The reaction Al(CH3)3(g) → Al(CH3)2* + CH3* (dissociative adsorption) at the two atoms of one dimer (bare As and bare As) on clean InAs(001)-β2(2×4) (the dimer is a top one, 2.96 nm² cell) was studied in r2SCAN+rVV10, where its zero-point vibrational contribution to the activation energy out of the adsorbed precursor state equals -0.01 eV, its zero-point energy correction to the transition-state energy relative to the separated reactants equals 0.04 eV, its change in the pre-reaction adsorption energy on including ZPE equals 0.05 eV and its zero-point energy correction to the reaction energy from the separated reactants to the product equals 0.08 eV.

The reaction Hf-N-H* + TiCl4 → Hf-N-TiCl3* + HCl (next cycle's ligand exchange; following N-H* + HfCl4 → N-HfCl3* + HCl and then N-HfCl3* + NH3 → N-HfCl2(NH2)* + HCl and then N-HfCl2(NH2)* + NH3 → N-HfCl(NH2)2* + HCl and then N-HfCl(NH2)2* + NH3 → N-Hf(NH2)3* + HCl; the grafted Hf is bonded to one N and two NH2 of the surface) on β-Si3N4(0001) bearing 6.0 NH2 groups and 6.0 NH groups per nm² (lateral cell area of 1.50 nm²) was studied in r2SCAN+rVV10 (remark: the saddle covers only a later part of the step; the saddle may be that of another motion), where its zero-point contribution to the forward activation energy, from the start of the path equals -0.16 eV and its zero-point energy correction to the transition-state energy relative to the separated reactants equals -0.12 eV.